{"formula": "tetragonal Ca2CdSnS4 (calcium cadmium tin sulfide)", "sg": "#123", "xc": "PET-OMAD-S (machine-learned potential)", "formation energy [eV per atom]": -1.35}
{"formula": "cubic AlN", "sg": "#216", "measured": "AlN (P63mc): formation enthalpy = -76.5 kcal/mol (298 K)", "xc": "PBEsol+D3(BJ)", "remark": "doubtful: it includes the strain energy of another functional's geometry", "formation energy [eV per atom]": -1.48}
{"formula": "monoclinic GeSn2N4", "sg": "#6", "xc": "optB88-vdW", "formation energy [eV per atom]": 0.11}
{"formula": "tetragonal PdNiGe (palladium nickel germanide)", "sg": "#129", "xc": "SevenNet-l3i5 (machine-learned potential)", "formation energy [eV per atom]": -0.47}
{"formula": "TiV2", "sg": "Fd-3m", "xc": "r2SCAN meta-GGA", "formation energy [eV per atom]": 0.11}
{"formula": "D03 Fe3Ga", "sg": "#225", "xc": "DFT (PBEsol)", "remark": "doubtful: it includes the strain energy of another functional's geometry", "formation energy [eV per atom]": -0.11}
{"formula": "CuZr", "sg": "Cmcm", "xc": "DFT (PBE)", "remark": "doubtful: it includes the strain energy of another functional's geometry", "formation energy [eV per atom]": -0.13}
{"formula": "Mg3ZnO4", "sg": "Pm-3m", "xc": "MACE-MPA-0 (machine-learned potential)", "formation energy [eV per atom]": -2.49}
{"formula": "PbGa", "sg": "R-3m", "xc": "PET-MAD-S 1.6 (machine-learned potential)", "formation energy [eV per atom]": 0.21}
{"formula": "monoclinic ordered Ga0.5Al0.5P", "sg": "#8", "xc": "DFT-LDA", "formation energy [eV per atom]": -0.52}
{"formula": "hexagonal LaCoAs (lanthanum cobalt arsenide)", "sg": "#194", "xc": "DFT (PBE)", "formation energy [eV per atom]": -0.86}
{"formula": "tetragonal intermetallic Re2Al", "sg": "#139", "xc": "DFT (PBEsol)", "formation energy [eV per atom]": -0.24}
{"formula": "rhombohedral BaSnNCl", "sg": "#160", "xc": "PET-MAD-S 1.6 (machine-learned potential)", "formation energy [eV per atom]": -0.95}
{"formula": "monoclinic MgSiO3", "sg": "#8", "measured": "Mg2Si2O6 (enstatite, Pbca): formation enthalpy = -3089.4 kJ/mol (298 K)", "xc": "PW91", "remark": "doubtful: it includes the strain energy of another functional's geometry", "formation energy [eV per atom]": -2.47}
{"formula": "tetragonal KLaRu2O6 (potassium lanthanum ruthenium oxide)", "sg": "#123", "xc": "SevenNet-0 (machine-learned potential)", "formation energy [eV per atom]": -1.72}
{"formula": "monoclinic In2GaAlO6 (indium gallium aluminum oxide)", "sg": "#8", "xc": "MACE-MPA-0+D3(BJ) (machine-learned potential)", "formation energy [eV per atom]": -2.10}